At the r2SCAN+rVV10 level, SnP4O11 [C2/m] shows a theoretical density of 3.08 g/cm³, a formation energy ΔEcp relative to the most competing phases of 36 meV atom⁻¹ and an atomization energy per atom of 5.18 eV atom⁻¹. According to DFT (r2SCAN), IrPt3Si2 [Pmmm] has a theoretical density of 15.24 g/cm³, an atomization energy per atom of 6.37 eV atom⁻¹ and a DOS at EF of 0.164 per eV per atom. At the DFT (r2SCAN) level, Au2MoO4 [P42/mcm] shows a theoretical density of 8.16 g/cm³, a formation energy ΔEcp relative to the most competing phases of 134 meV atom⁻¹ and an atomization energy per atom of 4.49 eV atom⁻¹. At the r2SCAN+rVV10 level, YMgAgAs2 [P3m1] shows a theoretical density of 5.65 g/cm³ and an atomization energy per atom of 4.06 eV atom⁻¹. At the DFT (r2SCAN) level, Tb4Zr2N5 [R-3m] shows a theoretical density of 8.77 g/cm³, a formation energy ΔEcp relative to the most competing phases of 41 meV atom⁻¹ and a DOS at EF of 0.35 per eV per atom. According to r2SCAN+rVV10, ordered BeSn0.5Si0.5As2 [P2221] has a theoretical density of 4.73 g/cm³, a formation energy ΔEcp relative to the most competing phases of 21 meV atom⁻¹ and an atomization energy per atom of 3.79 eV atom⁻¹. At the r2SCAN+rVV10 level, ordered Li2Hg0.5Cd0.5SnS4 [P1] shows a theoretical density of 3.84 g/cm³, a formation energy ΔEcp relative to the most competing phases of 2 meV atom⁻¹ and an atomization energy per atom of 3.44 eV atom⁻¹. At the DFT (PBEsol) level, K2Sc6Te9 [P-62m] shows a theoretical density of 4.80 g/cm³, a formation energy ΔEcp relative to the most competing phases of 17 meV atom⁻¹ and a DOS at EF of 0.38 per eV per atom. At the DFT (r2SCAN) level, Pt5Ga2 [Ibam] shows a theoretical density of 17.35 g/cm³, a formation energy ΔEcp relative to the most competing phases of 87 meV atom⁻¹, an atomization energy per atom of 5.30 eV atom⁻¹ and a DOS at EF of 0.47 per eV per atom. At the DFT (PBEsol) level, Mg3Al2Ge3As8 [I-43m] shows a theoretical density of 4.02 g/cm³ and a formation energy ΔEcp relative to the most competing phases of 71 meV atom⁻¹. At the DFT (r2SCAN) level, Ti2PSe2 [R-3m] shows a theoretical density of 4.77 g/cm³, a formation energy ΔEcp relative to the most competing phases of 15 meV atom⁻¹, an atomization energy per atom of 4.85 eV atom⁻¹ and a DOS at EF of 0.40 per eV per atom. At the DFT (r2SCAN) level, LiThCu4 [P63mc] shows a theoretical density of 8.77 g/cm³, a formation energy ΔEcp relative to the most competing phases of -12 meV atom⁻¹, an atomization energy per atom of 3.99 eV atom⁻¹ and a DOS at EF of 0.53 per eV per atom. According to r2SCAN+U, KNi2AlO6 [P63/m] has a theoretical density of 3.58 g/cm³ and a formation energy ΔEcp relative to the most competing phases of -8 meV atom⁻¹. According to DFT (r2SCAN), GdAl23TiGe5O48 [P1] has a theoretical density of 4.16 g/cm³, a formation energy ΔEcp relative to the most competing phases of 40 meV atom⁻¹ and an atomization energy per atom of 6.18 eV atom⁻¹. According to DFT (PBEsol), BeGaAlO4 [Pnma] has a theoretical density of 4.66 g/cm³ and a formation energy ΔEcp relative to the most competing phases of -12 meV atom⁻¹. According to DFT (r2SCAN), ThFeGaH2 [P63/mmc] has a theoretical density of 9.03 g/cm³, an atomization energy per atom of 4.03 eV atom⁻¹ and a DOS at EF of 0.463 per eV per atom. At the r2SCAN+rVV10 level, Cs5Y4O8 [R-3m] shows a theoretical density of 4.00 g/cm³, a formation energy ΔEcp relative to the most competing phases of 157 meV atom⁻¹, an atomization energy per atom of 5.23 eV atom⁻¹ and a DOS at EF of 0.13 per eV per atom. According to DFT (r2SCAN), Rb2LaPd5As2 [Cmcm] has a theoretical density of 7.01 g/cm³, a formation energy ΔEcp relative to the most competing phases of -20 meV atom⁻¹, an atomization energy per atom of 3.85 eV atom⁻¹ and a DOS at EF of 0.23 per eV per atom. According to DFT (r2SCAN), RuPtSn2 [P-3m1] has a theoretical density of 11.31 g/cm³, a formation energy ΔEcp relative to the most competing phases of 72 meV atom⁻¹, an atomization energy per atom of 4.92 eV atom⁻¹ and a DOS at EF of 0.44 per eV per atom. At the HSEsol level, TlCu15ZnBe7Ge8Te32 [P1] shows a theoretical density of 6.01 g/cm³ and a formation energy ΔEcp relative to the most competing phases of 33 meV atom⁻¹. At the DFT (r2SCAN) level, LiNiAlBr6 [P-1] shows a theoretical density of 3.58 g/cm³, a formation energy ΔEcp relative to the most competing phases of 53 meV atom⁻¹ and an atomization energy per atom of 3.13 eV atom⁻¹. At the DFT (r2SCAN) level, Ti2Nb3Al2Si2 [Pnma] shows a theoretical density of 5.43 g/cm³, a formation energy ΔEcp relative to the most competing phases of 144 meV atom⁻¹, an atomization energy per atom of 5.53 eV atom⁻¹ and a DOS at EF of 0.41 per eV per atom. According to DFT (r2SCAN), BeAl2SnN4 [Pc] has a theoretical density of 4.60 g/cm³, a formation energy ΔEcp relative to the most competing phases of 42 meV atom⁻¹ and an atomization energy per atom of 5.20 eV atom⁻¹. At the HSEsol level, Al32Sn15Te16Se [P-4] shows a theoretical density of 4.20 g/cm³ and a formation energy ΔEcp relative to the most competing phases of 110 meV atom⁻¹.